{"formula": "lanthanum vanadium nickel oxide La2VNiO6", "sg": "R-3", "case": "+1% biaxial strain in the (0001) plane", "xc": "PET-OMat-S (machine-learned potential)", "remark": "not the ground state", "strain energy Es [meV atom⁻¹]": 2.278, "mean in-plane normal stress in the tension-positive convention [GPa]": 2.984}
{"formula": "Pd3Se4", "sg": "C2/m", "case": "-0.5% uniaxial strain along [100]", "xc": "PET-MAD-S 1.6 (machine-learned potential)", "strain energy Es [meV atom⁻¹]": 0.099, "axial stress under uniaxial loading (tensile positive) [GPa]": -0.331}
{"formula": "Bi2Sb4SeTe8", "sg": "Cm", "case": "+1.2% biaxial strain in the (001) plane", "xc": "rev-vdW-DF2", "strain energy Es [meV atom⁻¹]": 1.824, "mean in-plane normal stress in the tension-positive convention [GPa]": 0.734}
{"formula": "ordered InP0.25Sb0.75", "sg": "R3m", "case": "-2.25% uniaxial strain along [0001]", "xc": "PET-OMat-S (machine-learned potential)", "strain energy Es [meV atom⁻¹]": 4.082, "axial stress under uniaxial loading (tensile positive) [GPa]": -1.663}
{"formula": "ZrNa2SeO6", "sg": "R-3", "case": "+1% biaxial strain in the (0001) plane", "xc": "PET-OMat-S (machine-learned potential)", "strain energy Es [meV atom⁻¹]": 1.931, "mean in-plane normal stress in the tension-positive convention [GPa]": 2.704}
{"formula": "PdGeS", "sg": "Pca2_1", "case": "+1.5% biaxial strain in the (010) plane, other dimensions held", "xc": "optPBE-vdW", "strain energy Es [meV atom⁻¹]": 5.710, "mean in-plane normal stress in the tension-positive convention [GPa]": 3.434}
{"formula": "cesium tin bromide CsSn2Br5", "sg": "I4/mcm", "case": "-1.5% uniaxial strain along [110]", "xc": "r²SCAN", "strain energy Es [meV atom⁻¹]": 0.699, "axial stress under uniaxial loading (tensile positive) [GPa]": -0.385}
{"formula": "In2Ga5PSb6", "sg": "R3m", "case": "+3.6% uniaxial strain along [0001], other dimensions held", "xc": "CHGNet 0.3.0+D3(BJ) (machine-learned potential)", "remark": "doubtful: it relaxed to a cell whose proportions differ from the given one's by over 8%", "strain energy Es [meV atom⁻¹]": 8.917, "axial stress under uniaxial loading (tensile positive) [GPa]": 2.598}
{"formula": "rubidium lithium selenide RbLiSe", "sg": "P4/nmm", "case": "+2.4% uniaxial strain along [100]", "xc": "PBEsol", "strain energy Es [meV atom⁻¹]": 1.696, "axial stress under uniaxial loading (tensile positive) [GPa]": 0.905}
{"formula": "copper(I) dicyanamide", "sg": "Cmcm", "case": "-1% uniaxial strain along [001]", "xc": "rev-vdW-DF2", "strain energy Es [meV atom⁻¹]": 0.344, "axial stress under uniaxial loading (tensile positive) [GPa]": -0.672}
{"formula": "IrBaGeO6", "sg": "P312", "case": "-1% biaxial strain in the (0001) plane", "xc": "MACE-MPA-0 (machine-learned potential)", "strain energy Es [meV atom⁻¹]": 1.762, "mean in-plane normal stress in the tension-positive convention [GPa]": -1.867}
{"formula": "Mg2SnCdSe4", "sg": "C2/m", "case": "-0.75% biaxial strain in the (010) plane", "xc": "PET-MAD-S 1.6 (machine-learned potential)", "strain energy Es [meV atom⁻¹]": 0.973, "mean in-plane normal stress in the tension-positive convention [GPa]": -0.900}